{"formula": "tetragonal Al2TeS4", "sg": "No. 87", "xc": "DFT-r2SCAN", "rms displacement along one axis at 298 K (Al) [Å]": 0.104, "rms displacement along one axis at 298 K (Te) [Å]": 0.109, "rms displacement along one axis at 298 K (S) [Å]": 0.105}
{"formula": "3R-CaSi2", "sg": "No. 166", "xc": "DFT-r2SCAN", "rms displacement along one axis at 298 K (Ca) [Å]": 0.090, "rms displacement along one axis at 298 K (Si) [Å]": 0.082}
{"formula": "hexagonal Ba2Ag2AsP", "sg": "No. 187", "xc": "r2SCAN+rVV10", "rms displacement along one axis at 298 K (Ba) [Å]": 0.097, "rms displacement along one axis at 298 K (Ag) [Å]": 0.106, "rms displacement along one axis at 298 K (As) [Å]": 0.101, "rms displacement along one axis at 298 K (P) [Å]": 0.100}
{"formula": "trigonal CdZnSe2", "sg": "No. 156", "xc": "r2SCAN+rVV10", "rms displacement along one axis at 298 K (Cd) [Å]": 0.142, "rms displacement along one axis at 298 K (Zn) [Å]": 0.125, "rms displacement along one axis at 298 K (Se) [Å]": 0.116}
{"formula": "hexagonal Nd3AgSiSe7", "sg": "No. 173", "xc": "r2SCAN+rVV10", "rms displacement along one axis at 298 K (Ag) [Å]": 0.118, "rms displacement along one axis at 298 K (Nd) [Å]": 0.090, "rms displacement along one axis at 298 K (Si) [Å]": 0.087, "rms displacement along one axis at 298 K (Se) [Å]": 0.091}
{"formula": "monoclinic SrMnO4", "sg": "No. 14", "xc": "r2SCAN+U", "rms displacement along one axis at 298 K (Sr) [Å]": 0.101, "rms displacement along one axis at 298 K (Mn) [Å]": 0.089, "rms displacement along one axis at 298 K (O) [Å]": 0.127}
{"formula": "monoclinic FeTi2O2(PO4)2", "sg": "No. 14", "xc": "r2SCAN+U", "rms displacement along one axis at 298 K (Fe) [Å]": 0.081, "rms displacement along one axis at 298 K (Ti) [Å]": 0.072, "rms displacement along one axis at 298 K (P) [Å]": 0.069, "rms displacement along one axis at 298 K (O) [Å]": 0.095}
{"formula": "tetragonal CdP2", "sg": "No. 98", "xc": "DFT-r2SCAN", "rms displacement along one axis at 298 K (Cd) [Å]": 0.119, "rms displacement along one axis at 298 K (P) [Å]": 0.091}
{"formula": "hexagonal Li3Sb", "sg": "P63/mmc", "xc": "DFT-r2SCAN", "rms displacement along one axis at 298 K (Li) [Å]": 0.166, "rms displacement along one axis at 298 K (Sb) [Å]": 0.099}
{"formula": "monoclinic Cs2NaLi2I5", "sg": "No. 12", "xc": "r2SCAN+rVV10", "rms displacement along one axis at 298 K (Cs) [Å]": 0.181, "rms displacement along one axis at 298 K (Na) [Å]": 0.192, "rms displacement along one axis at 298 K (Li) [Å]": 0.186, "rms displacement along one axis at 298 K (I) [Å]": 0.174}
{"formula": "hexagonal ScAlCO", "sg": "No. 186", "xc": "DFT-r2SCAN", "rms displacement along one axis at 298 K (Sc) [Å]": 0.061, "rms displacement along one axis at 298 K (Al) [Å]": 0.058, "rms displacement along one axis at 298 K (C) [Å]": 0.061, "rms displacement along one axis at 298 K (O) [Å]": 0.067}
{"formula": "MnPd7", "sg": "Fm-3m", "xc": "DFT-r2SCAN", "rms displacement along one axis at 298 K (Mn) [Å]": 0.085, "rms displacement along one axis at 298 K (Pd) [Å]": 0.075}
{"formula": "rhombohedral Mn3RhS6", "sg": "No. 148", "xc": "DFT-r2SCAN", "rms displacement along one axis at 298 K (Mn) [Å]": 0.094, "rms displacement along one axis at 298 K (Rh) [Å]": 0.084, "rms displacement along one axis at 298 K (S) [Å]": 0.097}
{"formula": "tetragonal Ba2ErCu3O6", "sg": "No. 123", "xc": "DFT-r2SCAN", "rms displacement along one axis at 298 K (Ba) [Å]": 0.087, "rms displacement along one axis at 298 K (Er) [Å]": 0.072, "rms displacement along one axis at 298 K (Cu) [Å]": 0.086, "rms displacement along one axis at 298 K (O) [Å]": 0.095}
{"formula": "Y2MgTe4", "sg": "Fd-3m", "xc": "r2SCAN+rVV10", "rms displacement along one axis at 298 K (Y) [Å]": 0.120, "rms displacement along one axis at 298 K (Mg) [Å]": 0.126, "rms displacement along one axis at 298 K (Te) [Å]": 0.119}
{"formula": "tetragonal KReF8", "sg": "No. 129", "xc": "DFT-r2SCAN", "rms displacement along one axis at 298 K (K) [Å]": 0.181, "rms displacement along one axis at 298 K (Re) [Å]": 0.125, "rms displacement along one axis at 298 K (F) [Å]": 0.188}
{"formula": "rhombohedral Ba3ZnO4", "sg": "No. 167", "xc": "DFT-r2SCAN", "rms displacement along one axis at 298 K (Ba) [Å]": 0.094, "rms displacement along one axis at 298 K (Zn) [Å]": 0.094, "rms displacement along one axis at 298 K (O) [Å]": 0.112}
{"formula": "monoclinic CsFeF3", "sg": "No. 15", "xc": "r2SCAN+U", "rms displacement along one axis at 298 K (Cs) [Å]": 0.111, "rms displacement along one axis at 298 K (Fe) [Å]": 0.089, "rms displacement along one axis at 298 K (F) [Å]": 0.118}
{"formula": "Mg3RuO6", "sg": "R-3", "xc": "DFT-r2SCAN", "rms displacement along one axis at 298 K (Mg) [Å]": 0.081, "rms displacement along one axis at 298 K (Ru) [Å]": 0.062, "rms displacement along one axis at 298 K (O) [Å]": 0.082}
{"formula": "tetragonal TaPd5Cu2", "sg": "No. 139", "xc": "DFT-r2SCAN", "rms displacement along one axis at 298 K (Ta) [Å]": 0.068, "rms displacement along one axis at 298 K (Pd) [Å]": 0.070, "rms displacement along one axis at 298 K (Cu) [Å]": 0.082}
{"formula": "monoclinic Ag2In2SiS6", "sg": "No. 9", "xc": "DFT-r2SCAN", "rms displacement along one axis at 298 K (Ag) [Å]": 0.182, "rms displacement along one axis at 298 K (In) [Å]": 0.121, "rms displacement along one axis at 298 K (Si) [Å]": 0.101, "rms displacement along one axis at 298 K (S) [Å]": 0.123}
{"formula": "monoclinic Ca2HfTiO6", "sg": "No. 14", "xc": "DFT-r2SCAN", "rms displacement along one axis at 298 K (Ca) [Å]": 0.083, "rms displacement along one axis at 298 K (Hf) [Å]": 0.056, "rms displacement along one axis at 298 K (Ti) [Å]": 0.062, "rms displacement along one axis at 298 K (O) [Å]": 0.079}
{"formula": "X1-Lu2SiO5", "xc": "DFT-r2SCAN", "rms displacement along one axis at 298 K (Lu) [Å]": 0.065, "rms displacement along one axis at 298 K (Si) [Å]": 0.061, "rms displacement along one axis at 298 K (O) [Å]": 0.079}
{"formula": "monoclinic MgAl2TeS6", "sg": "No. 15", "xc": "DFT-r2SCAN", "rms displacement along one axis at 298 K (Mg) [Å]": 0.114, "rms displacement along one axis at 298 K (Al) [Å]": 0.097, "rms displacement along one axis at 298 K (Te) [Å]": 0.100, "rms displacement along one axis at 298 K (S) [Å]": 0.107}
{"formula": "tetragonal CuCd2GaSe4", "sg": "No. 121", "xc": "r2SCAN+rVV10", "rms displacement along one axis at 298 K (Cu) [Å]": 0.144, "rms displacement along one axis at 298 K (Cd) [Å]": 0.134, "rms displacement along one axis at 298 K (Ga) [Å]": 0.109, "rms displacement along one axis at 298 K (Se) [Å]": 0.112}
{"formula": "tetragonal Cu2InAlTe4", "sg": "No. 82", "xc": "r2SCAN+rVV10", "rms displacement along one axis at 298 K (Cu) [Å]": 0.131, "rms displacement along one axis at 298 K (In) [Å]": 0.116, "rms displacement along one axis at 298 K (Al) [Å]": 0.110, "rms displacement along one axis at 298 K (Te) [Å]": 0.106}
{"formula": "orthorhombic La4O4Se2S", "sg": "No. 38", "xc": "DFT-r2SCAN", "rms displacement along one axis at 298 K (La) [Å]": 0.078, "rms displacement along one axis at 298 K (O) [Å]": 0.088, "rms displacement along one axis at 298 K (Se) [Å]": 0.110, "rms displacement along one axis at 298 K (S) [Å]": 0.111}
{"formula": "rhombohedral alite (Ca3SiO5)", "xc": "DFT-r2SCAN", "rms displacement along one axis at 298 K (Ca) [Å]": 0.081, "rms displacement along one axis at 298 K (Si) [Å]": 0.066, "rms displacement along one axis at 298 K (O) [Å]": 0.093}
{"formula": "LiInRh4O8", "sg": "F-43m", "xc": "DFT-r2SCAN", "rms displacement along one axis at 298 K (Li) [Å]": 0.115, "rms displacement along one axis at 298 K (In) [Å]": 0.070, "rms displacement along one axis at 298 K (Rh) [Å]": 0.058, "rms displacement along one axis at 298 K (O) [Å]": 0.073}
{"formula": "orthorhombic Gd2TiO5", "xc": "DFT-r2SCAN", "rms displacement along one axis at 298 K (Gd) [Å]": 0.080, "rms displacement along one axis at 298 K (Ti) [Å]": 0.072, "rms displacement along one axis at 298 K (O) [Å]": 0.089}
{"formula": "hexagonal Nb3AsTe3", "sg": "No. 176", "xc": "DFT-r2SCAN", "rms displacement along one axis at 298 K (Nb) [Å]": 0.072, "rms displacement along one axis at 298 K (As) [Å]": 0.067, "rms displacement along one axis at 298 K (Te) [Å]": 0.077}
{"formula": "tetragonal ZrOTe", "sg": "No. 129", "xc": "r2SCAN+rVV10", "rms displacement along one axis at 298 K (Zr) [Å]": 0.074, "rms displacement along one axis at 298 K (O) [Å]": 0.078, "rms displacement along one axis at 298 K (Te) [Å]": 0.088}